Calculated properties

When TaTi2C in Cmmm is calculated with PET-OMat-S (machine-learned potential), the formation energy is -0.44 eV/atom.

When Bi2Te3-type indium(III) telluride in R-3m is calculated with r2SCAN+rVV10, the formation energy is -0.37 eV/atom. Experimentally, In2Te3 (β, F-43m) has a formation enthalpy of -199 kJ/mol.

We ran HSE06 on Au4NiCd in P4/mmm (remark: doubtful: it includes the strain energy of another functional's geometry) and found that its formation energy is 0.00 eV/atom.

We ran SevenNet-0 (machine-learned potential) on ordered GaP0.5Sb0.5 in P3m1 (38% unlike-species pairs, P3m1 ordering) and found that its formation energy is -0.22 eV/atom.

We ran PET-OMAD-S (machine-learned potential) on BaYAgTe3 in Cmcm and found that its formation energy is -1.26 eV/atom.

When AgCoF4 in Cmmm is calculated with LDA (remark: doubtful: it includes the strain energy of another functional's geometry), the formation energy is -1.65 eV/atom.

We ran r2SCAN on RhCo2Ni9 in P4/mmm and found that its formation energy is 0.01 eV/atom.

When ordered Mg0.5Zn0.5Se in P4/mmm is calculated with SevenNet-0 (machine-learned potential), the formation energy is -0.81 eV/atom.

When Nb6AlSnC2 in Fm-3m is calculated with WC (remark: doubtful: it includes the strain energy of another functional's geometry), the formation energy is -0.21 eV/atom.

We ran LDA on In3GaAl2PN5 in Cm (remark: doubtful: it includes the strain energy of another functional's geometry) and found that its formation energy is -0.54 eV/atom.

When La2YAg3O6 in C2/m is calculated with BLYP (remark: doubtful: it includes the strain energy of another functional's geometry), the formation energy is -2.40 eV/atom.

We ran mBEEF on Ag2InGaGeO6 in C2 (remark: doubtful: it includes the strain energy of another functional's geometry) and found that its formation energy is -1.42 eV/atom.